{"formula": "BeCaGe (11-22)", "sg": "No. 187", "xc": "r2SCAN meta-GGA", "work function [eV]": 3.74}